Computed values

compound; symmetry; system; method; remark; result
reaction Ir(C2H4)2(acac)* → Ir(CH3C(O)CC(CH3)O)(C2H4)2* + H* on Ir(211) precovered with 2.2 Si per nm²; -; 1.82 nm² cell, acac: acetylacetonate; harmonic transition-state theory on rev-vdW-DF2; "this method missed its lab check on clean surfaces' barriers; may be too fast, as any rise to the separated fragments isn't counted"; log10 of the reaction probability per gas-surface collision at 300 °C 0.0
the gas-phase ion-pair formation e⁻ + MnCp(CO)2(OH2) → Mn(CO)2(OH2)⁺ + Cp⁻ + e⁻; -; -; B2GP-PLYP-D3(BJ)//ωB97X-D3(BJ); "not checked against measurements; spin-contaminated"; thermochemical threshold at 0 K 8.71 eV
alpha-quartz silica; -; defect pair of a carbon-for-oxygen substitution and the copper interstitial, net spin 2 μB at charge +1 and 1 μB at charge 0; DD-r2SCAN; "the spin is unsure; such values missed their lab check"; "vertical PL energy, conduction band electron captured by the defect at q = +1 4.11 eV; E_abs for electron photoemission to the conduction band from q = 0 (vertical) 6.68 eV; Eem^vert (h⁺ capture, initial q = 0) 3.90 eV; optical ionization energy (vertical) for hole detrapping from charge +1 6.47 eV"
an O vacancy near the interface of HfO2 on GaAs(110); -; 2.0 Å into the amorphous HfO2 from interface 1, the upper (110) face of GaAs against HfO2, at a site bonded to 3 Hf; HSE06; one site in one model; "total spin magnetic moment (q = -2) 0.00 μ_B; smallest Hf-Hf interatomic distance across the vacant site (charge state -2) 3.18 Å"
a-Ga2O3; -; "Ga atom (bonded to 5 O; 2.93 Å from the defect) at interstitial H (charge -1; as H on metal; nearest metals Ga at 1.6 Å, Ga at 1.8 Å, Ga at 2.8 Å, Ga at 2.9 Å and Ga at 3.0 Å)"; r²SCAN; "not checked against measurements; a learned potential made the glass; usually not the lowest form at this charge; without the cell's charged background, about 0.2 eV higher per unit of positive charge; with the core hole its sign may differ"; "initial-state Ga 1s core-level shift (CLS) from the mean Ga binding energy in the defect-free film -0.01 eV; defect-induced initial-state shift in the Ga 1s binding energy of the same atom -0.19 eV"
Ge(111) surface whose outermost atoms are each bonded to one terminal H; -; ordered monolayer of the alkene C10H20 (Ge-H* + R-CH=CH2 → Ge-CH2CH2R*, R = octyl), 4.81 molecules per nm², 2 per cell; rev-vdW-DF2; "this kind of calculation missed its lab check; such tilts were far too large"; tail tilt ⟨θ⟩ from the surface normal 35 deg
Mg diffusion along the Σ13 (320)[001] symmetric tilt grain boundary in fcc Cu; -; -; PBEsol; the same calculation in r2SCAN missed its lab check; "Em of the substitutional Mg–Cu vacancy pair along [001] 1.30 eV; Em of the substitutional Mg–Cu vacancy pair along [2-30] 1.65 eV; migration energy of the Mg interstitial or interstitialcy along [001] 1.38 eV; migration energy of the Mg interstitial or interstitialcy along [2-30] 2.11 eV"
bare Ta(110); -; "Si atom (in C6H14NSi; bonded to N, and to 4 Ta of the surface) of reacted SiH3(NiPr2) (split into C6H14NSi (on Ta) and 3 × H (on Ta)), coverage 0.81 per nm²"; r2SCAN on r2SCAN+rVV10 geometries; other products may be lower; "ground-state Bader charge of Si 0.20 e; Bader charge on Si in the core-hole state, including the charge of the hole -0.22 e; change in adsorbate Bader electron population from the ground state to the core-hole state (overestimates electron transfer) 1.28"
clean W(110) surface; -; "surface W atom (bonded to 10 W, and to P of the adsorbate; level with the adsorbate-free surface's top heavy atom) beside reacted BuPO3H2 (split into C4H10O2P (on W) and OH (on W)), coverage 0.67 per nm²"; r2SCAN on r2SCAN+rVV10 geometries; other products may be lower; "ground-state Bader charge of W 0.10 e; Bader charge on W in the core-hole state, including the charge of the hole -0.52 e"
rupture of the Si–N linkage of Si(NH2)3–NH2 (a molecular model of silicon nitride) on reaction with the F⁻ ion in water; -; 1 further explicit water, etchant at 1 mol/L, associative path; PBE0-D3(BJ)/SMD//B3LYP-D4; "this method missed its lab check; with so few waters the separated reactants lie too high, so the etchant seems too reactive"; ΔG of the product complex vs. separated reactants (25 °C) -9.1 kJ/mol
ordered Hf0.5Zr0.5O2; P21; silver interstitial, an ordered alloy; r²SCAN; -; "Q_Bader(Ag), q = +3 1.06 e; Q_Bader(Ag), q = +2 0.81 e; Q_Bader(Ag), q = +1 0.53 e"
a-In–Ga–Zn–O with cation ratio In:Ga:Zn = 3:1:2; -; "In atom (bonded to 5 O; to 6 O without the defect; 2.65 Å from the defect) at interstitial H (charge +1; as a hydroxyl; nearest metals Ga at 2.3 Å, In at 2.7 Å, In at 2.7 Å, In at 2.9 Å and In at 2.9 Å)"; r²SCAN; "not checked against measurements; a learned potential made the glass; includes a lasting rearrangement of the glass; without the cell's charged background, about 0.2 eV higher per unit of positive charge; with the core hole its sign may differ"; "initial-state In 1s core-level shift (CLS) from the mean In binding energy in the defect-free film 0.01 eV; defect-induced initial-state shift in the In 1s binding energy of the same atom 0.08 eV"
Ti substituting for Sc at the coincidence interface of Al3Sc(111) with Ti-terminated TiN(111); -; most stable site, one solute atom per 0.87 nm², matched at 1:4 surface cells, rotated by 0°, TiN strained by -3.4% and -3.4%; r²SCAN; an idealized interface, with no sites tried inside the TiN; "closest Ti-Al separation at the solute atom 2.79 Å; minimum Ti-Ti distance from the solute 2.96 Å; Hirshfeld spin moment of the Ti solute 0.00 μ_B; Ti solute Voronoi volume 16.7 Å³"
gaseous InH3; -; name: indium trihydride; binary-encounter-Bethe (BEB) theory on G0W0 levels//ωB97X-D3(BJ); not checked against measurements; "total electron-impact ionization cross section Q_ion(12 eV) 0.359 Å²; total electron-impact ionization cross section Q_ion(15 eV) 1.23 Å²; total electron-impact ionization cross section Q_ion(20 eV) 2.61 Å²; total electron-impact ionization cross section Q_ion(30 eV) 4.27 Å²; total electron-impact ionization cross section Q_ion(50 eV) 5.57 Å²; total electron-impact ionization cross section Q_ion(70 eV) 5.78 Å²"
non-crystalline Ga-Zn oxide of metal composition Ga:Zn = 1:2; -; "O atom (bonded to 4 Zn; 2.68 Å from the defect) at interstitial H (charge +1; as a hydroxyl; nearest metals Zn at 2.3 Å, Zn at 2.5 Å, Ga at 2.6 Å, Zn at 2.8 Å and Zn at 2.9 Å)"; r²SCAN; "not checked against measurements; a learned potential made the glass; without the cell's charged background, about 0.2 eV higher per unit of positive charge; with the core hole its sign may differ"; "initial-state O 1s core-level shift (CLS) from the mean O binding energy in the defect-free film -0.45 eV; defect-induced initial-state shift in the O 1s binding energy of the same atom 0.25 eV"
magnesium oxide; Fm-3m; vanadium-for-magnesium substitution, net spin 2 μB at charge +1 and 3 μB at charge 0; r²SCAN; -; "mass-weighted displacement ΔQ between charge states +1 and 0 1.11 amu^½ Å; largest atomic displacement between the +1 and 0 charge states 0.11 Å"